Calculated properties

According to LAK ΔSCF on r²SCAN geometries, an In atom (neighbours O at 2.10, 2.12, 2.12, 2.17 and 2.18 Å; nearest metal Ga at 3.26 Å; 2.5 Å from the defect) at interstitial H (charge +1; as a hydroxyl; nearest metals Ga at 2.4 Å, Ga at 2.5 Å, In at 2.5 Å, In at 2.6 Å and Zn at 3.3 Å) in amorphous-phase InGaZnO₄ (remark: not checked against measurements; a learned potential made the glass; without the cell's charged background, about 0.2 eV higher per unit of positive charge) has an In 3d core-level shift (CLS) from the mean In binding energy in the pristine film of 0.15 eV.

At the HSE06 hybrid DFT level, Pca2₁ Hf₀.₅Zr₀.₅O₂ with 6.25% Ni on cation sites, compensated by vacancies on 3.12% of O sites (stress-free, one quasi-random Hf15Zr15Ni2O62 cell) (remark: not checked against measurements) shows a computed bandgap energy (counting any defect levels) of 4.60 eV.

According to LDA on r²SCAN+rVV10 geometries, a shorted capacitor of wurtzite GaN (0001) between Mo(110) electrodes (8 cation planes thick, bcc Mo strained to fit the film, abrupt single-domain model) (remark: not checked against measurements; a band edge is near the Fermi level in r2SCAN+rVV10, so carriers may spill into the film) has an E_z in the film (+z along the out-of-plane polarization) of 5.8 MV/cm.

According to r²SCAN+rVV10//rev-vdW-DF2, the reaction SiH3SiH2SiH2* → SiH3SiH2* + SiH2* on Si-terminated NiSi2(111) (remark: the same calculation in rev-vdW-DF2 missed its lab check) has an activation barrier relative to the adsorbed reactant of 0.74 eV.